* La2O3 (space group R-3, #148): hybrid DFT (HSE06) calculated band-gap energy 4.95 eV; vs observed: La2O3 (P-3m1): band gap 5.4 eV
* Ca2RuGa2 (space group Immm): DFT (r2SCAN) width of the hyperbolic frequency range 0.00 eV, average interband ε₂ between 800 and 2500 nm 25
* Sn6SbAs2Te3 (space group C2/m, #12): r2SCAN+rVV10 L* value 88, a* coordinate in CIELAB color space 2, CIELAB b* -3, CIELAB chroma C* 4
* La3Al2Sn4 (space group C2/m, #12): DFT (r2SCAN) (remark: metallic, and in good metals electrons carry most of the heat) bulk/shear modulus ratio 2.87, longitudinal sound velocity 3.67 km s⁻¹, vt 1.79 km s⁻¹, Debye-averaged speed of sound 2.01 km s⁻¹, Debye temperature 198 K, κL,min 0.44 W/(m·K)
* Sr2PtZn6 (space group P-3m1): DFT (r2SCAN) ε″ (interband, 3 eV) 7.2, ε″ (interband, 5 eV) 3.9
* Cs3AuCl2 (space group Immm, #71): r2SCAN+rVV10 closest Cs–Cl contact distance 3.44 Å, closest Cs–Au contact distance 3.49 Å
* Rb2TcI2Br4 (space group C2/m, #12): r2SCAN+rVV10 electron band mass 3.70 m0
* NaLi2ICl6 (space group P1, #1): r2SCAN+rVV10 energy spacing of the two uppermost valence bands 0.16 eV